1. surface-hydroxylated α-Al2O3(0001) with bridge-bonded OH at an areal density of 15.3 nm⁻², band of the Al-O stretch of OH bonded to two Al (one mode per cell) at the reacting site after the step O-HfCl3* + H2O → O-HfCl2(OH)* + HCl (earlier: HfCl4 binds at O-H and loses Cl as HCl), 1.4 nm² per periodic cell: r2SCAN+rVV10 (remark: not checked against measurements; the product may have lower forms; less sure, as it couples to atoms that were held) surface-normal component of the infrared intensity per cell 5.8 km/mol
2. Si(001)-2×1 surface without adsorbates, band of the bend of OH bonded to Si (mixed with the Si-O stretch of OH bonded to Si; one mode per cell) at the reacting site after the step H2O(g) → OH* + H* (at the two atoms of one dimer (bare Si and bare Ge)), 2.4 nm² per periodic cell: rev-vdW-DF2 (remark: not checked against measurements; the product may have lower forms) surface-normal component of the infrared intensity per cell 70 km/mol
3. α-cristobalite SiO2(101) with a single-silanol density of 4.9 nm⁻², band of the bend of OH bonded to Si (mixed with the motion of the slab's own bonds; the lower in wavenumber of 2 such; one mode per cell) at the reacting site after the step Mo(CO)6 → Mo(CO)5* + CO, 1.6 nm² per periodic cell: rev-vdW-DF2 (remark: not checked against measurements; the product may have lower forms; less sure, as it couples to atoms that were held) surface-normal component of the infrared intensity per cell 35 km/mol
4. uncovered (110) face of molybdenum, band of the C-C stretch of CH3 bonded to C (mixed with the bend of CH bonded to two C and O; rock of CH3 bonded to C; the higher in wavenumber of 2 such; one mode per cell) at the reacting site after the step AlMe2(OiPr) → AlMe(OiPr)* + Me*, 1.1 nm² per periodic cell: r2SCAN+rVV10 (remark: not checked against measurements; the product may have lower forms) surface-normal component of the infrared intensity per cell 0.0 km/mol
5. uncovered (111) face of iridium, band of the Ir-Si stretch of Si bonded to three C and Ir (mixed with the skeletal bend at Si bonded to three C and Ir; one mode per cell) at the reacting site before the step SiMe3* → SiMe2* + Me* (earlier: SiMe3(NMe2) dissociates at its bond to NMe2), 1.0 nm² per periodic cell: r2SCAN+rVV10 (remark: not checked against measurements) surface-normal component of the infrared intensity per cell 5.7 km/mol
6. amorphous InGaZnO4 with 6.9 OH per nm², band of the bend of OH bonded to two Zn (the lower in wavenumber of 2 such; one mode per cell) at the reacting site before the step O-H* + O-SiH3* → (O)2SiH2* + H2 (earlier: SiH3(NiPr2) binds at O-H and loses NiPr2 as HNiPr2), 1.2 nm² cell: r2SCAN+rVV10 (remark: not checked against measurements; one small patch, and a learned potential made the glass; less sure, as it couples to atoms that were held) surface-normal component of the infrared intensity per cell 1.2 km/mol
7. uncovered (111) face of aluminum, band of the antisymmetric deformation of CH3 bonded to N (4 modes per cell) at the reacting site after the step SiMe3* → SiMe2* + Me* (earlier: SiMe3(NMe2) dissociates at its bond to NMe2), 1.1 nm² per periodic cell: r2SCAN+rVV10 (remark: not checked against measurements; the product may have lower forms) surface-normal component of the infrared intensity per cell 8.0 km/mol
8. β-Si3N4(0001) with NH2 and NH coverages of 6.0 and 6.0 nm⁻², band of the N-H stretch of hydrogen-bonded NH bonded to two Si (the lower in wavenumber of 2 such; one mode per cell) at the reacting site before the step N-H* + N-Hf(NH2)3* → (N)2Hf(NH2)2* + NH3 (earlier: HfCl4 binds at N-H and loses Cl as HCl, then NH3 replaces the grafted group's Cl with NH2, releasing HCl (three times)), 1.5 nm² per periodic cell: r2SCAN+rVV10 (remark: not checked against measurements) surface-normal component of the infrared intensity per cell 41 km/mol
9. hydroxylated (-111) face of monoclinic-phase HfO2 with singly coordinated OH at 2.3 nm⁻² and bridging OH at 2.3 nm⁻², band of the antisymmetric Mo-F stretch of F bonded to Mo (mixed with the Mo-O stretch of OH bonded to Hf and Mo; one mode per cell) at the reacting site after the step O-MoF5* + H2O → O-MoF4(OH)* + HF (earlier: MoF6 binds at O-H and loses F as HF), 1.3 nm² per periodic cell: DFT-PBEsol (remark: not checked against measurements; other bonds also changed, which the equation doesn't show; the product may have lower forms; rough, from few k-points) absolute IR intensity A per cell (E ∥ surface, both directions summed) 260 km/mol
10. uncovered (111) face of rhodium, band of the symmetric Rh-Ti stretch of Ti bonded to two Cl and four Rh (mixed with the symmetric Ti-Cl stretch of Cl bonded to Rh and Ti; one mode per cell) at the reacting site after the step TiCl3* → TiCl2* + Cl* (earlier: TiCl4 dissociates at its bond to Cl), 1.0 nm² per periodic cell: DFT-PBEsol (remark: not checked against measurements; the product may have lower forms) surface-normal component of the infrared intensity per cell 10 km/mol
11. saturated AlN(10-10) with one Al–OH bond per topmost Al and one N–H bond per topmost N, band of the bend of OH bonded to Al (mixed with the Al-O stretch of OH bonded to Al; 4 modes per cell) at the reacting site before the step O-H* + HfCl4 → O-HfCl3* + HCl, 0.9 nm² per periodic cell: HSE06-D3(BJ) (remark: not checked against measurements; this method's intensities are noisy here, and weak ones by twofold or more) surface-normal component of the infrared intensity per cell 79 km/mol
12. Ge(001)-2×1 surface without adsorbates, band of the rock of AsH2 bonded to Ge (one mode per cell) at the reacting site after the step AsH3(g) → AsH2* + H* (at the two atoms of one dimer (bare Ge and bare Ge)), 2.6 nm² per periodic cell: r2SCAN+rVV10 (remark: not checked against measurements; the product may have lower forms) surface-normal component of the infrared intensity per cell 1.3 km/mol
13. bare Ru(0001), band of the C-H stretch of CH bonded to two C, Pt and Ru (4 modes per cell) at the reacting site after the step Pt(MeCp)Me3 → C9H15Pt* + H* (Pt(MeCp)Me3 dissociates at a C-H bond of the ring's methyl), 1.0 nm² cell: r2SCAN+rVV10 (remark: not checked against measurements; the product may have lower forms) surface-normal component of the infrared intensity per cell 0.6 km/mol